DFT results

r2SCAN+rVV10 run on RbAgNpS3 (Cmcm, #63) finished: effective density of states at the valence band edge at 300 K = 2.8e+20 cm⁻³, ΔE to next VB (same spin) = 0.00 eV, splitting between the highest spin-up and highest spin-down valence states = 0.41 eV
r2SCAN+rVV10 run on KCeHg2Br8 (P-1, #2) finished: effective density of states at the valence band edge at 300 K = 2.1e+21 cm⁻³, ΔE to next VB (same spin) = 1.72 eV, splitting between the highest spin-up and highest spin-down valence states = 1.73 eV
r2SCAN+U run on MnCr3O8 (Cmc2_1, #36) finished: effective density of states at the valence band edge at 300 K = 2.4e+20 cm⁻³, ΔE to next VB (same spin) = 0.00 eV, splitting between the highest spin-up and highest spin-down valence states = 1.17 eV
r2SCAN+U run on Ca2NpMoO6 (P21/c) finished: effective density of states at the valence band edge at 300 K = 2.1e+20 cm⁻³, ΔE to next VB (same spin) = 0.00 eV, splitting between the highest spin-up and highest spin-down valence states = 2.30 eV
r2SCAN+rVV10 run on CsPuSnTe3 (P2_1/m, #11) finished: effective density of states at the valence band edge at 300 K = 7.8e+19 cm⁻³, ΔE to next VB (same spin) = 0.02 eV, splitting between the highest spin-up and highest spin-down valence states = 0.26 eV
r2SCAN+U run on MnZr2TaO8 (C2/m, #12) finished: effective density of states at the valence band edge at 300 K = 1.4e+20 cm⁻³, ΔE to next VB (same spin) = 0.60 eV, splitting between the highest spin-up and highest spin-down valence states = 0.40 eV
r2SCAN run on NaCuZnF6 (P-31c, #163) finished: effective density of states at the valence band edge at 300 K = 7.7e+20 cm⁻³, ΔE to next VB (same spin) = 0.00 eV, splitting between the highest spin-up and highest spin-down valence states = 0.06 eV
r2SCAN+U run on RbTl2V3F12 (R-3m, #166) finished: effective density of states at the valence band edge at 300 K = 2.8e+20 cm⁻³, ΔE to next VB (same spin) = 0.18 eV, splitting between the highest spin-up and highest spin-down valence states = 2.34 eV
r2SCAN+U+rVV10 run on CsNaVCl6 (C2, #5) finished: effective density of states at the valence band edge at 300 K = 1.6e+20 cm⁻³, ΔE to next VB (same spin) = 0.41 eV, splitting between the highest spin-up and highest spin-down valence states = 0.48 eV
r2SCAN+U run on Yb2Co3O8 (C2) finished: effective density of states at the valence band edge at 300 K = 4.3e+20 cm⁻³, ΔE to next VB (same spin) = 0.04 eV, splitting between the highest spin-up and highest spin-down valence states = 0.12 eV
r2SCAN+U run on RaLaCo2O5 (C2/m, #12) finished: effective density of states at the valence band edge at 300 K = 3.1e+20 cm⁻³, ΔE to next VB (same spin) = 0.03 eV, splitting between the highest spin-up and highest spin-down valence states = 0.23 eV
r2SCAN+rVV10 run on Fr2LiCmBr6 (Fm-3m, #225) finished: effective density of states at the valence band edge at 300 K = 3e+20 cm⁻³, ΔE to next VB (same spin) = 0.00 eV, splitting between the highest spin-up and highest spin-down valence states = 0.14 eV
r2SCAN+U run on LiCr2SbO6 (R3, #146) finished: effective density of states at the valence band edge at 300 K = 1.2e+21 cm⁻³, ΔE to next VB (same spin) = 0.03 eV, splitting between the highest spin-up and highest spin-down valence states = 1.40 eV
r2SCAN+U+rVV10 run on KNiAsCl6 (P312, #149) finished: effective density of states at the valence band edge at 300 K = 8.1e+20 cm⁻³, ΔE to next VB (same spin) = 0.59 eV, splitting between the highest spin-up and highest spin-down valence states = 0.07 eV
r2SCAN run on CaAgRuF6 (P42nm) finished: effective density of states at the valence band edge at 300 K = 1.2e+21 cm⁻³, ΔE to next VB (same spin) = 0.00 eV, splitting between the highest spin-up and highest spin-down valence states = 0.40 eV
r2SCAN+U run on Rb3Cu2CoF9 (Cm) finished: effective density of states at the valence band edge at 300 K = 1.2e+20 cm⁻³, ΔE to next VB (same spin) = 0.17 eV, splitting between the highest spin-up and highest spin-down valence states = 0.53 eV
r2SCAN run on Ba4Eu4Zn3PtO15 (P63mc) finished: effective density of states at the valence band edge at 300 K = 4.8e+20 cm⁻³, ΔE to next VB (same spin) = 0.00 eV, splitting between the highest spin-up and highest spin-down valence states = 0.20 eV
r2SCAN+U run on Y2CuFeO6 (P2_1/c, #14) finished: effective density of states at the valence band edge at 300 K = 2e+19 cm⁻³, ΔE to next VB (same spin) = 0.00 eV, splitting between the highest spin-up and highest spin-down valence states = 0.32 eV
r2SCAN run on CmSiBO5 (P3_1, #144) finished: effective density of states at the valence band edge at 300 K = 3.6e+20 cm⁻³, ΔE to next VB (same spin) = 0.01 eV, splitting between the highest spin-up and highest spin-down valence states = 0.04 eV
r2SCAN+rVV10 run on Na2EuMgSb2 (Pmc2_1, #26) finished: effective density of states at the valence band edge at 300 K = 1e+20 cm⁻³, ΔE to next VB (same spin) = 0.03 eV, splitting between the highest spin-up and highest spin-down valence states = 0.93 eV
r2SCAN+U run on RbNiCr2O8 (P-3, #147) finished: effective density of states at the valence band edge at 300 K = 2.4e+20 cm⁻³, ΔE to next VB (same spin) = 0.28 eV, splitting between the highest spin-up and highest spin-down valence states = 0.30 eV
r2SCAN run on Ac2PuO6 (Pnnm, #58) finished: effective density of states at the valence band edge at 300 K = 4.1e+20 cm⁻³, ΔE to next VB (same spin) = 0.00 eV, splitting between the highest spin-up and highest spin-down valence states = 1.10 eV
r2SCAN+U run on NaCd2CrF8 (Cmmm, #65) finished: effective density of states at the valence band edge at 300 K = 1.7e+21 cm⁻³, ΔE to next VB (same spin) = 0.00 eV, splitting between the highest spin-up and highest spin-down valence states = 1.39 eV
r2SCAN run on CsPuO4 (P21/c) finished: effective density of states at the valence band edge at 300 K = 5.1e+20 cm⁻³, ΔE to next VB (same spin) = 0.00 eV, splitting between the highest spin-up and highest spin-down valence states = 0.01 eV